First-principles data

| Crystal | Symmetry | Case | Method | Remark | Result |
|---|---|---|---|---|---|
| YScAlN3 | P3m1 | - | LDA | - | elastic constant C33 448.6 GPa; elastic constant C44 133.3 GPa; Poisson's ratio (Hill) 0.247; longitudinal wave velocity of the polycrystalline aggregate 8.738 km s⁻¹; transverse elastic wave velocity in the polycrystal 5.061 km s⁻¹; elastic Debye temperature θ_D 751.9 K |
| YLuAl₂O₆ (yttrium lutetium aluminum oxide) | P-3m1, no. 164 | - | revPBE | - | effective mass of electrons 0.39 m_e |
| Ti₂SiGeO₈ | Immm, no. 71 | (001) in-plane biaxial strain of +1% | PBEsol | - | average volume per atom 9.7 A^3/atom |
| Zr₄Cr₃N₇ (zirconium chromium nitride) | C2/m, no. 12 | - | SevenNet-l3i5 (machine-learned potential) | - | formation energy -1.06 eV/atom |
| Al₃PAs₂ | Imm2, no. 44 | under uniaxial strain of -1% in the [010] direction | PBEsol | - | static dielectric constant κ 11.2 |
| Al₂SbBi | R3m, no. 160 | - | PBEsol | - | frequency of the lowest Γ-point optical mode (negative values denote imaginary frequencies) 39.03 1/cm |
| Ge₃Sn₂C₃ | P3m1, no. 156 | under 2 GPa | rev-vdW-DF2 | - | lattice constant a 2.976 Å; c-axis lattice parameter 16.50 Å; calculated density 6.445 g cm⁻³; mean nearest-neighbour (NN) spacing 2.049 Å; shortest Sn–X distance (X in the first shell) 2.210 Å; largest Sn–ligand distance in the first coordination shell 2.976 Å |
| InGaS₂ (indium gallium sulfide) | R3m, no. 160 | cell parameters taken from InGaSe₂ | PBE+D3(BJ) | - | elastic constant C33 6.29 GPa; elastic constant C44 5.57 GPa; Poisson's ratio (Hill) 0.127 |
| CrPSe4 | - | sheet, +6% biaxial strain in its plane | PBE | - | EA 5.19 eV |
| NbTiCo4 | F-43m | - | PBEsol | - | average volume per atom 11.9 A^3/atom |
| MnP-type PtGe | - | (001) in-plane biaxial strain of +0.5% | PBEsol | - | electronic DOS in a window of about ±0.2 eV centered on the Fermi energy 0.250 states/eV per atom; E(ε) − E(0) 0.567 meV per atom; average of the two in-plane principal stresses (tension taken as positive) 1.158 GPa |
| PdCoGe (palladium cobalt germanide) | P6₃/mmc, no. 194 | - | MACE-MPA-0 (machine-learned potential) | not the ground state | elastic constant C11 124.6 GPa; elastic constant C12 299.2 GPa; elastic constant C13 99.21 GPa; elastic constant C33 266.3 GPa; elastic constant C44 21.13 GPa |